Task: estimate the HSE06 result for a substitutional Ru impurity at the Zn site (Ru_Zn) in zincite (zinc oxide) (net spin 5 μB at charge +1 and 4 μB at charge 0).
Answer: trap level Et − Ev (+/0) 2.22 eV and trap depth Ec − Et (+/0) 0.33 eV

Task: estimate the DD-RSH-CAM result for a substitutional Cd impurity at the Hf site (Cd_Hf) in hafnon (hafnium silicate) (remark: a charge may not be stable).
Answer: trap level Et − Ev (0/−) 1.98 eV, trap depth Ec − Et (0/−) 6.92 eV, trap level Et − Ev (−/2−) 2.16 eV and trap depth Ec − Et (−/2−) 6.73 eV